DFT results

- transformation of SiH$_{2}$(NH$_{2}$)(NHSiH$_{3}$) plus H$_{3}$PO$_{4}$ into P(O)(OH)$_{2}$(OSiH$_{2}$NH$_{2}$) plus SiH$_{3}$(NH$_{2}$) under aqueous conditions, 1 mol dm⁻³ in pure water, undissociated forms, no explicit solvent: PBE0-D3(BJ)/SMD//B3LYP-D4 (remark: checked against only a few measurements) Gibbs energy of reaction at 25 °C -43.1 kJ/mol
- the aqueous reaction HF + SiF3(OB(OH)2) → SiF4 + B(OH)3, undissociated molecules at 1 mol/L in pure water, no explicit solvent: ωB97M-V/SMD//B3LYP-D4 (remark: ωB97M-V favors borates' fluorination far too much, to judge by measurements; the continuum hydrates HF too weakly) Gibbs energy of reaction at 25 °C -26.4 kJ/mol, electronic energy of reaction -20.3 kJ/mol
- transformation of H$_{2}$O$_{2}$ plus SiF$_{2}$(OH)(SiH$_{3}$) into H$_{2}$O plus SiF$_{2}$(OH)(OSiH$_{3}$) under aqueous conditions, 1 mol dm⁻³ in pure water, undissociated forms, no explicit solvent: LC-ωPBE-D3(BJ)/SMD//B3LYP-D4 (remark: checked against only a few measurements) Gibbs energy of reaction at 25 °C -526.9 kJ/mol
- HF + Sc(OH)$_{2}$(OScF$_{2}$(H$_{2}$O))(H$_{2}$O) → ScF$_{3}$(H$_{2}$O) + Sc(OH)$_{3}$(H$_{2}$O) in aqueous solution, 1 mol dm⁻³ in pure water, undissociated forms, no explicit solvent: ωB97M-V/SMD//B3LYP-D4 (remark: checked against only a few measurements; the continuum hydrates HF too weakly) Gibbs energy of reaction at 25 °C -29.7 kJ/mol, electronic energy of reaction -11.1 kJ/mol
- the aqueous reaction H2O + Si(OH)3(OP(O)(OH)2) → H3PO4 + Si(OH)4, undissociated molecules at 1 mol/L in pure water, no explicit solvent: LC-ωPBE-D3(BJ)/SMD//B3LYP-D4 (remark: checked against only a few measurements) Gibbs energy of reaction at 25 °C -5.6 kJ/mol
- the aqueous reaction H3PO4 + SiH(OH)2(NHSiH3) → SiH3(NH2) + P(O)(OH)2(OSiH(OH)2), undissociated molecules at 1 mol/L in pure water, no explicit solvent: DLPNO-CCSD(T)/CBS//B3LYP-D4 plus ωB97M-V/SMD solvation (remark: checked against only a few measurements) Gibbs energy of reaction at 25 °C -30.7 kJ/mol
- transformation of H$_{2}$O$_{2}$ plus GeF(OH)$_{3}$ into HF plus Ge(OH)$_{3}$(OOH) under aqueous conditions, 1 mol dm⁻³ in pure water, undissociated forms, no explicit solvent: PBE0-D3(BJ)/SMD//B3LYP-D4 (remark: checked against only a few measurements; the continuum hydrates HF too weakly) Gibbs energy of reaction at 25 °C 42.7 kJ/mol
- HF + Ga(OH)$_{2}$(OGaF(OH)(H$_{2}$O))(H$_{2}$O) → GaF$_{2}$(OH)(H$_{2}$O) + Ga(OH)$_{3}$(H$_{2}$O) in aqueous solution, 1 mol dm⁻³ in pure water, undissociated forms, no explicit solvent: r2SCAN-D4/SMD//B3LYP-D4 (remark: checked against only a few measurements; the continuum hydrates HF too weakly) Gibbs energy of reaction at 25 °C 3.1 kJ/mol
- the aqueous reaction SiH(NH2)3 + H2O2 → Si(OH)(NH2)3 + H2O, undissociated molecules at 1 mol/L in pure water, no explicit solvent: DLPNO-CCSD(T)/CBS//B3LYP-D4 plus ωB97M-V/SMD solvation (remark: checked against only a few measurements) Gibbs energy of reaction at 25 °C -457.9 kJ/mol
- transformation of HF plus SiH$_{3}$(GeH$_{3}$) into GeH$_{2}$F(SiH$_{3}$) plus H$_{2}$ under aqueous conditions, 1 mol dm⁻³ in pure water, undissociated forms, no explicit solvent: DLPNO-CCSD(T)/CBS//B3LYP-D4 plus ωB97M-V/SMD solvation (remark: checked against only a few measurements; the continuum hydrates HF too weakly) Gibbs energy of reaction at 25 °C -17.2 kJ/mol
- formation of Si(OH)$_{3}$(OP(O)(OH)$_{2}$) and B(OH)$_{3}$ from Si(OH)$_{3}$(OB(OH)$_{2}$) and H$_{3}$PO$_{4}$ in water, 1 mol dm⁻³ in pure water, undissociated forms, no explicit solvent: DLPNO-CCSD(T)/CBS//B3LYP-D4 plus ωB97M-V/SMD solvation (remark: checked against only a few measurements) Gibbs energy of reaction at 25 °C -3.8 kJ/mol
- transformation of Si(OH)$_{2}$(CH$_{3}$)(OSiH$_{3}$) plus H$_{2}$O into Si(OH)$_{3}$(CH$_{3}$) plus SiH$_{3}$(OH) under aqueous conditions, 1 mol dm⁻³ in pure water, undissociated forms, no explicit solvent: DLPNO-CCSD(T)/CBS//B3LYP-D4 plus ωB97M-V/SMD solvation (remark: checked against only a few measurements) Gibbs energy of reaction at 25 °C 6.9 kJ/mol
- transformation of H$_{2}$O$_{2}$ plus SiF(OH)$_{2}$(OSiH$_{3}$) into SiF(OH)$_{2}$(OOH) plus SiH$_{3}$(OH) under aqueous conditions, 1 mol dm⁻³ in pure water, undissociated forms, no explicit solvent: r2SCAN-D4/SMD//B3LYP-D4 (remark: checked against only a few measurements) Gibbs energy of reaction at 25 °C 30.2 kJ/mol
- H$_{2}$O + Y(OH)$_{2}$(OYCl$_{2}$(H$_{2}$O))(H$_{2}$O) → YCl$_{2}$(OH)(H$_{2}$O) + Y(OH)$_{3}$(H$_{2}$O) in aqueous solution, 1 mol dm⁻³ in pure water, undissociated forms, no explicit solvent: LC-ωPBE-D3(BJ)/SMD//B3LYP-D4 (remark: checked against only a few measurements) Gibbs energy of reaction at 25 °C 43.3 kJ/mol
- the aqueous reaction HF + Ge(OH)3(OSiH3) → SiH3(OH) + GeF(OH)3, undissociated molecules at 1 mol/L in pure water, no explicit solvent: ωB97M-V/SMD//B3LYP-D4 (remark: checked against only a few measurements; the continuum hydrates HF too weakly) Gibbs energy of reaction at 25 °C -21.6 kJ/mol, electronic energy of reaction -16.5 kJ/mol
- NH$_{2}$OH + Hf(OH)$_{3}$(OHf(OH)$_{3}$) → Hf(OH)$_{3}$(ONH$_{2}$) + Hf(OH)$_{4}$ (in water), 1 mol dm⁻³ in pure water, undissociated forms, no explicit solvent: r2SCAN-D4/SMD//B3LYP-D4 (remark: checked against only a few measurements) Gibbs energy of reaction at 25 °C -13.6 kJ/mol
- the aqueous reaction H2O2 + SiH(OH)2(GeH3) → H2O + Si(OH)3(GeH3), undissociated molecules at 1 mol/L in pure water, no explicit solvent: LC-ωPBE-D3(BJ)/SMD//B3LYP-D4 (remark: checked against only a few measurements) Gibbs energy of reaction at 25 °C -447.9 kJ/mol
- transformation of H$_{2}$O plus GeF(OH)$_{3}$ into HF plus Ge(OH)$_{4}$ under aqueous conditions, 1 mol dm⁻³ in pure water, undissociated forms, no explicit solvent: r2SCAN-D4/SMD//B3LYP-D4 (remark: checked against only a few measurements; the continuum hydrates HF too weakly) Gibbs energy of reaction at 25 °C 23.5 kJ/mol
- formation of P(O)(OH)$_{2}$(OHf(OH)$_{3}$) and Si(OH)$_{4}$ from H$_{3}$PO$_{4}$ and Si(OH)$_{3}$(OHf(OH)$_{3}$) in water, 1 mol dm⁻³ in pure water, undissociated forms, no explicit solvent: DLPNO-CCSD(T)/CBS//B3LYP-D4 plus ωB97M-V/SMD solvation (remark: checked against only a few measurements) Gibbs energy of reaction at 25 °C -9.7 kJ/mol
- transformation of H$_{2}$O$_{2}$ plus SiH(SiH$_{3}$)(OSiH$_{3}$)$_{2}$ into H$_{2}$O plus SiH(OSiH$_{3}$)$_{3}$ under aqueous conditions, 1 mol dm⁻³ in pure water, undissociated forms, no explicit solvent: ωB97M-V/C-PCM//B3LYP-D4 (remark: checked against only a few measurements) Gibbs energy of reaction at 25 °C -553.8 kJ/mol
- transformation of H$_{2}$O plus SiF(OH)$_{2}$(OSiH$_{3}$) into HF plus Si(OH)$_{3}$(OSiH$_{3}$) under aqueous conditions, 1 mol dm⁻³ in pure water, undissociated forms, no explicit solvent: DLPNO-CCSD(T)/CBS//B3LYP-D4 plus ωB97M-V/SMD solvation (remark: checked against only a few measurements; the continuum hydrates HF too weakly) Gibbs energy of reaction at 25 °C 34.0 kJ/mol
- HF + Si(OH)$_{3}$(OP(O)(OH)$_{2}$) → H$_{3}$PO$_{4}$ + SiF(OH)$_{3}$ (in water), 1 mol dm⁻³ in pure water, undissociated forms, no explicit solvent: r2SCAN-D4/SMD//B3LYP-D4 (remark: checked against only a few measurements; the continuum hydrates HF too weakly) Gibbs energy of reaction at 25 °C -44.6 kJ/mol
- aqueous reaction H3PO4 + Sc(OH)2(NHSc(OH)2(H2O))(H2O) → Sc(OH)2(OP(O)(OH)2)(H2O) + Sc(OH)2(NH2)(H2O), 1 mol dm⁻³ in pure water, undissociated forms, no explicit solvent: ωB97M-V/C-PCM//B3LYP-D4 (remark: checked against only a few measurements) Gibbs energy of reaction at 25 °C -97.1 kJ/mol
- HCl + Ga(OH)$_{2}$(OGa(OH)$_{2}$(H$_{2}$O))(H$_{2}$O) → GaCl(OH)$_{2}$(H$_{2}$O) + Ga(OH)$_{3}$(H$_{2}$O) in aqueous solution, 1 mol dm⁻³ in pure water, undissociated forms, no explicit solvent: ωB97M-V/C-PCM//B3LYP-D4 (remark: checked against only a few measurements) Gibbs energy of reaction at 25 °C -16.0 kJ/mol
- the aqueous reaction H2O2 + Ge(OH)3(OGeF2(OH)) → GeF2(OH)(OOH) + Ge(OH)4, undissociated molecules at 1 mol/L in pure water, no explicit solvent: PBE0-D3(BJ)/SMD//B3LYP-D4 (remark: checked against only a few measurements) Gibbs energy of reaction at 25 °C 25.5 kJ/mol
- the aqueous reaction NH3 + Si2H6 → SiH3(NH2) + SiH4, undissociated molecules at 1 mol/L in pure water, no explicit solvent: PBE0-D3(BJ)/SMD//B3LYP-D4 (remark: checked against only a few measurements) Gibbs energy of reaction at 25 °C -25.7 kJ/mol
- H$_{2}$O$_{2}$ + Ti(OH)$_{3}$(OHf(OH)$_{3}$) → Hf(OH)$_{3}$(OOH) + Ti(OH)$_{4}$ (in water), 1 mol dm⁻³ in pure water, undissociated forms, no explicit solvent: DLPNO-CCSD(T)/CBS//B3LYP-D4 plus ωB97M-V/SMD solvation (remark: checked against only a few measurements) Gibbs energy of reaction at 25 °C 18.0 kJ/mol
- transformation of HF plus SiH$_{3}$(NHSiH$_{3}$) into SiH$_{3}$F plus SiH$_{3}$(NH$_{2}$) under aqueous conditions, 1 mol dm⁻³ in pure water, undissociated forms, no explicit solvent: LC-ωPBE-D3(BJ)/SMD//B3LYP-D4 (remark: checked against only a few measurements; the continuum hydrates HF too weakly) Gibbs energy of reaction at 25 °C -57.3 kJ/mol
- the aqueous reaction H15FSi10 (SMILES F[Si]12[SiH2][SiH]3[SiH2][SiH]([SiH2][SiH]([SiH2]3)[SiH2]1)[SiH2]2) + H2O → H17FOSi10 (SMILES O[Si]1(F)[SiH2][SiH]2[SiH2][SiH]([SiH3])[SiH2][SiH]([SiH2]2)[SiH2]1), undissociated molecules at 1 mol/L in pure water, no explicit solvent: ωB97M-V/C-PCM//B3LYP-D4 (remark: checked against only a few measurements) Gibbs energy of reaction at 25 °C -61.3 kJ/mol
- the aqueous reaction H2O + SiHF(OH)2 → SiF(OH)3 + H2, undissociated molecules at 1 mol/L in pure water, no explicit solvent: PBE0-D3(BJ)/SMD//B3LYP-D4 (remark: checked against only a few measurements) Gibbs energy of reaction at 25 °C -80.4 kJ/mol
- reaction Si(OH)(NH$_{2}$)$_{2}$(N(SiH$_{3}$)$_{2}$) + H$_{2}$O → Si(OH)$_{2}$(NH$_{2}$)$_{2}$ + SiH$_{3}$(NHSiH$_{3}$) in aqueous solution, 1 mol dm⁻³ in pure water, undissociated forms, no explicit solvent: r2SCAN-D4/SMD//B3LYP-D4 (remark: checked against only a few measurements) Gibbs energy of reaction at 25 °C -42.3 kJ/mol
- aqueous reaction [BF4]⁻ + H2O → HF + [BF3(OH)]⁻, 1 mol dm⁻³ in pure water, undissociated forms, no explicit solvent: PBE0-D3(BJ)/SMD//B3LYP-D4 (remark: ωB97M-V favors borates' fluorination far too much, to judge by measurements; the continuum hydrates HF too weakly) Gibbs energy of reaction at 25 °C 49.4 kJ/mol